the gas-phase dissociative ionization e⁻ + Co(vtms)(CO)(NO) → Co(vtms)(CO)⁺ + NO + 2 e⁻ (vtms: vinyltrimethylsilane) was studied in B2GP-PLYP-D3(BJ)//ωB97X-D3(BJ) (remark: not checked against measurements), where its thermochemical threshold energy at 0 K equals 7.58 eV. Within HSE06 on r²SCAN geometries, a Zn atom (bonded to 4 O at 1.92 to 2.10 Å) in amorphous In-Zn oxide (In:Zn = 1:2) (defect-free, quenched sample 5) (remark: such values missed their lab check; a learned potential made the glass) is found to have a quadrupole coupling C_Q of ⁶⁷Zn of 15.6 MHz. AlMe2(OiPr) adsorbed on fluorinated bixbyite In2O3(111), with 3.4 bridging F per nm² (non-dissociative adsorption, θ = 0.56 nm⁻²) was studied in HSE06-D3//r²SCAN+rVV10 (remark: not checked against measurements; counts from the monomer, though the vapour can be largely dimers; at best metastable, as a reacted form is lower in r2SCAN+rVV10), where its adsorption energy (negative if bound) equals -2.97 eV. An O atom (bonded to 2 Ga and 1 Zn; 3.71 Å from the defect) at interstitial H (charge -1; as H on metal; nearest metals Ga at 1.7 Å, Ga at 1.9 Å, Ga at 2.7 Å, Ga at 3.3 Å and Ga at 3.4 Å) in amorphous Ga-Zn oxide (Ga:Zn = 5:1) was studied in LAK on r²SCAN geometries (remark: such values missed their lab check; a learned potential made the glass; usually not the lowest form at this charge), where its quadrupole coupling C_Q of ¹⁷O equals 5.38 MHz. The band of the antisymmetric C-H stretch of CH2 bonded to C and N (2 modes per cell) at the reacting site after the step O-SiMe3* + SiH2(NEt2)2 → O-SiH2(NEt2)* + SiMe3(NEt2) (earlier: SiMe3(NMe2) binds at O-H and loses NMe2 as HNMe2) on α-cristobalite SiO2(101) with 4.9 single silanols per nm² (1.6 nm² cell) was studied in rev-vdW-DF2 (remark: the product may have lower forms), where its mean length of the stretching bonds equals 1.103 Å. gaseous RuOBr3 (name: tribromooxoruthenium) was studied in binary-encounter-Bethe (BEB) theory on G0W0 levels//ωB97X-D3(BJ) (remark: not checked against measurements), where its electron-impact ionization rate coefficient (Maxwellian electrons, kT = 2 eV) equals 5.6e-16 m³/s, its electron-impact ionization rate coefficient (Maxwellian electrons, kT = 3 eV) equals 4.6e-15 m³/s, its electron-impact ionization rate coefficient (Maxwellian electrons, kT = 5 eV) equals 2.9e-14 m³/s and its electron-impact ionization rate coefficient (Maxwellian electrons, kT = 10 eV) equals 1.4e-13 m³/s. The etch step *AlF2 + *O + HF(g) + HF(g) → *AlF2-F + *O-H + HF(g) (HF splitting its H-F bond over AlF2 and O, with a second HF as the proton's relay) on alpha-Al₂O₃(0001) bearing 5.1 terminal F/nm² and 5.1 bridging F/nm² after fluorination (cell area 1.37 nm²) was studied in rev-vdW-DF2//r²SCAN+rVV10 (remark: not checked against measurements; a better way to the gas may need less; other bonds change too; the product isn't quite the equation's), where its desorption energy of the gaseous product equals 0.56 eV. An O atom (bonded to 1 In and 2 Ga; 3.52 Å from the defect) at interstitial H (charge +1; as a hydroxyl; nearest metals Ga at 2.4 Å, Ga at 2.4 Å, Zn at 2.6 Å, Zn at 2.7 Å and In at 2.8 Å) in non-crystalline In–Ga–Zn oxide with [In]:[Ga]:[Zn] = 1:2:1 was studied in HSE06 on r²SCAN geometries (remark: such values missed their lab check; a learned potential made the glass), where its quadrupole coupling C_Q of ¹⁷O equals 5.63 MHz. [Zn(C₃H₄N₂)₂(OH)(H₂O)]⁺(aq) (distorted tetrahedral, singlet, ligand bound by 2 ring N, protonated at ring N ×2; ligand, in any protonation state: imidazole) was studied in ωB97M-V/SMD//B3LYP-D4 with no outer waters, where its intrinsic atomic orbital charge on Zn equals 1.53 e, its mean intrinsic atomic orbital charge per imidazole ligand equals 0.12 e, its intrinsic atomic orbital charge on the water ligand equals 0.06 e, its intrinsic atomic orbital charge on the hydroxide ligand equals -0.83 e and its intrinsic atomic orbital charge on the most positive H equals 0.436 e. The etch step (*N)3Si(NH2) + HF(g) → (*N)3SiF + NH3(g) (HF replacing NH2, with a neighbouring group of the surface as the proton's relay) on Si₃N₄ (amorphous, surface NH₂: 4.3 nm⁻², surface NH: 4.3 nm⁻²) (four-coordinate Si site, Si-N = 1.73/1.73/1.79/1.79 Å in the initial state, 1.73 Å bond dissociates, 1.16 nm² periodic cell) was studied in HSE06-D3(BJ)//r²SCAN+rVV10 (remark: not checked against measurements; its edge-sharing tetrahedra may be unusually reactive; one patch of a glass that a learned potential made; one site of one small amorphous model; the surface is metastable, as it has a lower form), where its reaction energy (from the separated reactants to the separated products) equals -0.97 eV, its reaction energy (from the separated reactants to the adsorbed products, before desorption) equals -1.29 eV and its desorption energy of the gaseous product equals 0.32 eV. One Kr atom in amorphous La2Si2O7 (at one cell's bottleneck, centred 1.67 Å from the nearest atom of the undisturbed glass, closest contact Kr to O 2.85 Å) was studied in rev-vdW-DF2 on r²SCAN+rVV10 geometries (remark: not checked against measurements; a learned potential made the glass; bonds of the glass change; a lower path may be missing; the top is approximate, as no saddle converged), where its barrier to permeation (highest point of the easiest path through the glass, relative to the free gas) equals 3.16 eV and its barrier to diffusion (highest point of the easiest path through the glass, relative to the lowest site) equals 1.92 eV. Within LAK ΔSCF on r²SCAN geometries, an In atom (neighbours O at 2.06, 2.09, 2.13, 2.16 and 2.23 Å; nearest metal In at 3.20 Å; 2.72 Å from the defect) at interstitial H (charge +1; as a hydroxyl; nearest metals In at 2.7 Å, In at 2.7 Å, In at 2.7 Å, In at 3.2 Å and In at 3.2 Å) in amorphous In-Ga-Zn oxide (In:Ga:Zn = 10:1:1) (remark: not checked against measurements; a learned potential made the glass; the structure isn't a minimum in HSE06; without the cell's charged background, about 0.2 eV higher per unit of positive charge) is found to have a core-level In 3d binding-energy shift (relative to its element's mean in the defect-free film) of 0.34 eV. the reaction Co(tmeda)Cl₂* + SiI₃* → Co(tmeda)Cl* + SiClI₃* on Co/Si-terminated CoSi₂(110) (tmeda: tetramethylethylenediamine) was studied in optB88-vdW//rev-vdW-DF2 (remark: the same calculation in rev-vdW-DF2 missed its lab check; close to its periodic image, so may depend on the cell's size; only an estimate, as no saddle converged), where its activation barrier from the separately adsorbed reactants equals 0.67 eV. An In atom (with a share of the trapped electrons; neighbours O at 2.08, 2.16, 2.18 and 2.40 Å; nearest metal Ga at 2.95 Å; 1.98 Å from the defect) at an O vacancy (charge 0; the missing O was bonded to 2 In and 1 Ga; nearest metals Ga at 1.6 Å, In at 2.0 Å, In at 2.3 Å, In at 3.6 Å and In at 3.7 Å) in a-In-Ga-O (cation ratio In:Ga = 1:1) was studied in HSE06 on r²SCAN geometries (remark: such values missed their lab check, which had only other elements; a learned potential made the glass), where its quadrupole coupling C_Q of ¹¹⁵In equals -224 MHz and its field-gradient asymmetry η equals 0.84. Diffusion of interstitial In in TaN (P-62m) was studied in optB86b-vdW on r²SCAN geometries (remark: not checked against measurements; may not be converged with the cell's size), where its solution energy at the highest saddle (against bulk In) equals 14.15 eV. A Zn atom (bonded to 6 O at 1.92 to 2.48 Å) in a-Ga-Zn-O (cation ratio Ga:Zn = 1:1) (sample 5, generated by quenching, no defect introduced) was studied in HSE06 on r²SCAN geometries (remark: such values missed their lab check; a learned potential made the glass), where its quadrupole coupling C_Q of ⁶⁷Zn equals -29.0 MHz.